At the r2SCAN level, a Zn atom (bonded to 4 O at 1.90 to 2.15 Å) in a-Ga-Zn-O (cation ratio Ga:Zn = 1:2) (sample 7, generated by quenching, no defect introduced) (remark: such values missed their lab check; a learned potential made the glass) shows a ⁶⁷Zn quadrupolar coupling constant C_Q of -23.0 MHz and an asymmetry parameter of the nuclear quadrupole interaction of 0.75.
At the r2SCAN ΔSCF on r2SCAN+rVV10 geometries level, a Cl atom (bonded to Si; Cl-Si 2.23 Å) of intact adsorbed Si2Cl6 on adsorbate-free Ge(100) with buckled Ge-Ge dimers in a p(2×2) arrangement (surface coverage 0.78 nm⁻²) (remark: its lab check passed, but had no case like this; at best metastable, as a reacted form is lower) shows an EB(Cl 2p3/2) (adsorbate-free surface E_vac = 0, calibrated to one experimental line) of 202.87 eV.
At the PBEsol level, the band of the antisymmetric Rh-O stretch of O bonded to C and three Rh (mixed with the skeletal bend at Rh bonded to O and 9 Rh; the lower in wavenumber of 2 such; one mode per cell) at the reacting site before the step OMe* + H* → MeOH (earlier: MeOH dissociates at a bond to H) on clean Rh(111) surface (lateral cell size 1.0 nm²) shows a bond length averaged over the stretching bonds of 2.127 Å.
According to ωB97M-V//r2SCAN+rVV10, the reaction Hf* + F* + H2(g) → HfH* + HF(g) at a top Hf atom (originally bonded to 6 F) on (-111) HfF4 surface (lateral cell area of 1.78 nm²) (remark: not checked against measurements) has an energy of reaction for ligand uptake of 2.03 eV.
According to r2SCAN on HSE06 geometries, S(O) in beta-Ga2O3 [C2/m] (charge +1, spin 1/2, on the O site with 3 Ga at a mean 1.91 Å, about C1 symmetry, nucleus: O with 4 Ga at 1.89 to 2.12 Å, 2.92 Å from the atom with the most spin) (remark: this charge is never the stable one; in a test radical the isotropic part was over 25% off the all-electron value) has an isotropic ¹⁷O HFCC of -12.1 MHz and an anisotropic ¹⁷O hyperfine coupling constant b (A∥ = a + 2b) of -5.06 MHz.
According to r2SCAN-D4/SMD//B3LYP-D4, the aqueous cleavage of the Ga-N bond of [Ga(OH)3-NH2]⁻ (a cluster model of GaN in an alkali) by F⁻ (1 M etchant, 3 more waters treated explicitly, bond from the metal to the incoming group forms first) (remark: this method missed its lab check; continuum solvation is poor at so high a charge; the metal has fewer neighbors than in many solids, so may react far more easily than its film; the metal may hold too few waters; ωB97M-V's barriers on metals are below measured ones) has an effective activation Gibbs energy at 25 °C (maximum rise above the lowest preceding minimum, reactants included) of 31.2 kJ mol⁻¹ and a base-10 logarithm of the per-bond Eyring rate in s⁻¹ at 25 °C and an etchant concentration of 1 mol L⁻¹ of 7.3.
According to DD-r2SCAN, Tc(Ti) in antiferrodistortive SrTiO3 (spin state with total moment 3 μB for defect charge 0 and 2 μB for defect charge -1) (remark: depends on the cell's size; may include a distortion of the host itself; such values missed their lab check) has a vertical absorption energy for exciting an electron from the defect at charge -1 to the conduction band of 0.85 eV and an Eem for hole capture at q = -1 (vertical, if radiative) of 2.90 eV.
At the RPBE//rev-vdW-DF2 level, the reaction PtCl2(CO)2* → PtCl2(CO)* + CO* on Si-terminated PtSi(011) (axes b < a < c) precovered with 15.8 Si per nm² (simulation cell of 1.58 nm² in the surface plane) (remark: the search may have missed a lower arrangement of the layer; only an estimate, as no saddle converged) shows an apparent activation energy relative to the gas-phase reactant of 0.33 eV.
At the ωB97M-V//ωB97X-D3(BJ) level, the GaF2 + SiCl3F abstraction channel of the gas-phase GaF3 + SiCl3 reaction (remark: this method missed its lab check on activation energies) shows a 298 K activation enthalpy for the doublet channel measured from the separated-reactant asymptote of -26.2 kJ mol⁻¹.
At the transition-state theory with Eckart tunneling on PW6B95-D3(BJ)//ωB97X-D3(BJ) level, the GeH3 + NH3 abstraction channel of the gas-phase GeH4 + NH2 reaction shows a common logarithm of the high-pressure limiting rate coefficient in cm³ molecule⁻¹ s⁻¹ at 100 °C of -12.0, a common logarithm of the high-pressure limiting rate coefficient in cm³ molecule⁻¹ s⁻¹ at 200 °C of -11.8, a common logarithm of the high-pressure limiting rate coefficient in cm³ molecule⁻¹ s⁻¹ at 300 °C of -11.6 and a common logarithm of the high-pressure limiting rate coefficient in cm³ molecule⁻¹ s⁻¹ at 400 °C of -11.4.
At the r2SCAN+rVV10 level, Hf0.5Zr0.5O2 (polar orthorhombic, Pca2_1) co-doped with Al on 6.25% and Ti on 3.12% of cation sites, with charge-compensating vacancies on 1.56% of the O sublattice (0 GPa, Zr15Hf14Al2TiO63 quasirandom supercell, single configuration) (remark: not checked against measurements) shows an a-axis lattice constant of 5.245 Å, a b of 5.007 Å and a unit-cell edge c of 5.049 Å.
At the HSE06 level, Cr(Ga) in CuAu-type InGaAs2 (chemically ordered alloy, most stable configuration at every charge state) (remark: not checked against measurements) shows a charge-state transition level (0/-) referenced to the VBM of 0.37 eV, a d(ET − EV)/dp, 0/-1 level of 15 meV/GPa and a pressure coefficient of the energy separation from the (0/-1) level up to the CBM of 88 meV/GPa.
At the r2SCAN with half a core hole level, an O atom (of a hydroxyl; neighbours Zn at 1.99 Å (which has 4 O), In at 2.15 Å (6 O); H at 0.986 Å; 0.99 Å from the defect) at interstitial H (charge +1; as a hydroxyl; nearest metals Zn at 2.3 Å, Zn at 2.5 Å, In at 2.7 Å, Ga at 2.9 Å and Ga at 3.0 Å) in amorphous 2:2:1 indium-gallium-zinc oxide (smeared by 1 eV, energy axis anchored to the peak position measured for ZnO) (remark: not checked against measurements; a learned potential made the glass; includes a lasting rearrangement of the glass) shows a peak absorption cross section at the oxygen K edge (1st peak out of 3) of 0.61 Mb, a maximum cross-section σ_max of O K-edge absorption peak 2 of 3 of 0.88 Mb and a σ_peak (O K-edge XAS, peak 3 of 3) of 1.40 Mb.
At the rev-vdW-DF2 level, AlH3(N(CH3)3) adsorbed on Al-terminated Al3Ta(110) precovered with 8.6 CH3O per nm² (1.4 nm² cell) (remark: this method missed its lab check on clean surfaces; an adsorbed state may be short-lived; it may split as it lands; the layer has a lower arrangement that the search missed) shows an adsorption energy ΔE_ads (exothermic negative) of -0.34 eV.
At the RPBE level, diffusion of the Ni self-interstitial along the coincidence interface of NiAl(110) with Ta-terminated WC-type TaN(0001) (13:20 coincidence cell, rotation angle 16.1°, TaN strained by 1.5% and -0.6%) (remark: the same calculation in r2SCAN missed its lab check; an idealized interface) shows an energy barrier to migration along [001] of 1.35 eV, an energy barrier to migration along [1-10] of 1.35 eV, an excess migration barrier over bulk for the easiest direction of 1.17 eV and a migration barrier in the easiest direction minus the bulk's, plus the segregation energy of -1.37 eV.
According to HISS, Ca on La's site in rhombohedral LaAlO3 [R-3c] (net spin 1 μB at charge 0 and 0 μB at charge -1) (remark: this method missed its lab check) has a charge-state transition level (0/-) referenced to the VBM of 0.62 eV and a charge-state transition level (0/-) under the CBM of 5.54 eV.
According to PBEsol ΔSCF on r2SCAN+rVV10 geometries, a Zn atom (in C6H18SbSi2Zn; bonded to Sb, and to O of the surface) of the adsorbed product of the step O-ZnCl* + Sb(SiMe3)3 → O-Zn(Sb(SiMe3)2)* + SiMe3Cl (earlier: ZnCl2 binds at O-H and loses Cl as HCl) on α-cristobalite SiO2(101) with 4.9 single silanols per nm² (coverage 0.61 per nm²) (remark: not checked against measurements; the product may have lower forms; less sure, as electrons probably drifted into a level that the hole pulls down) has a Zn 2p3/2 CLS relative to Zn coordinated to 2 Cl in an isolated ZnCl2 molecule of -2.89 eV.
At the HSE06-D3(BJ) on r2SCAN+rVV10 geometries level, a Bi2Se3/α-In2Se3 heterostructure (monolayer on polar monolayer) ((1×1)/(1×1) heterostructure, polar layer lattice-matched by strain and polarized away from the Bi2Se3 on its six-coordinate side) (remark: not checked against measurements) shows a step in the planar-averaged electrostatic potential, upper vacuum minus lower of -1.267 V.
At the PBE0-D4//rev-vdW-DF2 level, the sublimation 2 HgI2(s) → Hg2I4(g) (layered structure, space group P42/nmc, 8 formula units per primitive cell) (remark: the same calculation in rev-vdW-DF2 missed its lab check on differences between like compounds) shows an electronic sublimation energy (no vibrational corrections) of 170.9 kJ mol⁻¹ and an enthalpy of sublimation at 298 K of 165.8 kJ mol⁻¹.
At the r2SCAN with HSE06 band edges + a polaron self-interaction correction level, Be(Sc) in cubic Sc2O3 [Ia-3] (Wyckoff position 24d, coordinated by 6 O at an average distance of 2.12 Å) (remark: a charge may not be stable; the host's gap may be too narrow; the carriers probably lie mostly on the host's atoms; this method missed its lab check) shows a charge-state transition level (0/-) referenced to the VBM of 1.46 eV and a charge-state transition level (0/-) under the CBM of 4.24 eV.
At the RPBE//rev-vdW-DF2 level, the splitting of surface-bound CH3CH2I into surface-bound C2H5 and one iodine adatom on ruthenium (0001) precovered with methylcyclopentadienyl at an areal density of 1.9 nm⁻² (simulation cell of 1.59 nm² in the surface plane) (remark: the clean surface's cell may differ in width; further bonds break past the saddle) shows a ΔEa,app (covered − clean), with gas-phase reference states of 0.39 eV.
At the r2SCAN+rVV10 level, an unsupported (001) nanosheet comprising 6 cationic layers of orthorhombic Pca21-ZrO2 (polarization along the c axis, 1×2 cell, 2 added OH⁻ ions on the positive face and 2 added H⁺ ions on the negative face, 1 Al_Zr with 1 F_O in the 53 Å² cell, dopants in the middle layers) (remark: not checked against measurements) shows a shortest interatomic distance between Al and F of 3.96 Å and a mean change of the bond vectors well away from the dopants of 0.14 Å.
At the ωB97M-V/SMD//B3LYP-D4 level, the TS of W–O bond cleavage by OH⁻ in water, for the WO2(OH)–OWO2OH cluster model of WO3 (2 further explicit waters, etchant at 1 mol/L, hydrolysis; at this point: W-O breaks) shows a W(central)–O(leaving) Wiberg index of 0.04.
According to r2SCAN, cubic CuBe [Pm-3m] (stretched along [111], otherwise unconstrained) (remark: past the first instability in r2SCAN) has a lateral strain normal to both the tensile axis and [1-10] at 12.5% elongation of -2.1 %, a lateral strain normal to both the tensile axis and [1-10] at 15% elongation of -2.5 %, a lateral strain normal to both the tensile axis and [1-10] at 17.5% elongation of -3.1 %, a lateral strain normal to both the tensile axis and [1-10] at 20% elongation of -3.5 %, a lateral strain normal to both the tensile axis and [1-10] at 22.5% elongation of -4.0 % and a lateral strain normal to both the tensile axis and [1-10] at 25% elongation of -4.5 %.
According to ωB97M-V//ωB97X-D3(BJ), the product complex of the gas-phase protolysis Pt(CH3)3Cp + HBr → Pt(CH3)3Br + CpH (multiplicity = 1) (remark: not checked against measurements) has a relative enthalpy ΔH at 298 K (isolated reactants taken as zero) of -44.6 kJ mol⁻¹.
At the HSE06 level, aluminum–yttrium co-doped tetragonal HfO2 (P42/nmc), on 3.12% and 3.12% of cation sites respectively, with 1.56% of O sites vacant as compensation (0 GPa, Hf30AlYO63 quasirandom supercell, single configuration) (remark: the same calculation in r2SCAN+rVV10 missed its lab check; the tetragonal cell is distorted, and is tetragonal only on average) shows an average clamped static dielectric constant of 28.9, a minimum principal value of the static relative permittivity tensor at fixed strain of 18.4, an intermediate principal value of the clamped static dielectric tensor of 31.7 and a largest principal low-frequency dielectric constant, clamped (fixed strain) of 36.5.
At the RPBE on r2SCAN geometries level, dissolved Be in WC [P-6m2] (rich limits set by the pure elements or spontaneous vacancies, ignoring other compounds) (remark: not checked against measurements) shows an activation energy for interstitial diffusion at equilibrium under W-rich conditions, referenced to the most stable site of 5.05 eV and an activation energy for interstitial diffusion at equilibrium under C-rich conditions, referenced to the most stable site of 5.05 eV.
According to HSE06+D3(BJ) + transition-state theory with a kT/h prefactor, an O vacancy near the interface of amorphous Al2O3 on monolayer WSe2 (1.7 Å into the amorphous Al2O3 from interface 1, total charge +2, reaction: H in the O vacancy + H on a nearby anion → the vacancy + H2) (remark: one path at one site in one model; the vacancy has moved by the end; may include a change elsewhere in the stack; a higher saddle may be missing; more than one step, with one saddle converged; not checked against measurements) has a decadic logarithm of the ZPVE-corrected rate constant of the reverse reaction in s⁻¹ at 125 °C of -15.0 and a decadic logarithm of the ZPVE-corrected rate constant of the reverse reaction in s⁻¹ at 400 °C of -3.3.
At the HSE06 level, arsenic vacancy near the Al2O3/In0.5Ga0.5As(110) interface (In0.5Ga0.5As side of interface 2 (lower (110) face, against Al2O3), 9.1 Å deep, coordinated by 2 Ga + 2 In) (remark: one site in one model; the defect moves or rebonds away from this site; this method missed its lab check) shows a Hubbard U of the defect level, U_eff, with q = -2 as the middle charge state of -0.17 eV.
At the DD-PBE0 on HSE06 geometries level, Pt(i) in 4H-SiC (4H polytype, charge -1, spin 1/2, about C1 symmetry, nucleus: Si with 4 C at 1.84 to 1.89 Å, 2.98 Å from the atom with the most spin) (remark: rough, as it's sensitive to the k-mesh; the isotropic part lacks core polarization) shows a ²⁹Si a_iso of -21.4 MHz and an anisotropic HF interaction constant b for ²⁹Si (defined by A∥ = a + 2b) of -1.58 MHz.
According to PBEsol + transition-state theory with r2SCAN vibrations, hexagonal Al3Y [P63/mmc] (Al excess of 0.2 at.%) (remark: the same calculation in r2SCAN missed its lab check on diffusion in compounds; a lower path may exist) has a log10 of the mass-transport (not tracer) diffusion coefficient of whole formula units in cm²/s at 100 °C along the c axis of -48.0, a log10 of the mass-transport (not tracer) diffusion coefficient of whole formula units in cm²/s at 300 °C along the c axis of -31.6 and a log10 of the mass-transport (not tracer) diffusion coefficient of whole formula units in cm²/s at 400 °C along the c axis of -27.1.
According to PBEsol ΔSCF on r2SCAN+rVV10 geometries, a C atom (in C2H6N; bonded to 3 H and N; one of 2 alike) of the adsorbed product of the step Ta(NMe2)5 → Ta(NMe2)4* + NMe2* on clean Cu(111) surface (surface coverage 1.14 nm⁻²) (remark: its lab check passed, but had no case like this; the product may have lower forms; the hole is probably overscreened in this small cell) has a C 1s core-level binding energy (CLBE, Fermi-level reference, aligned to one measured peak) of 285.26 eV.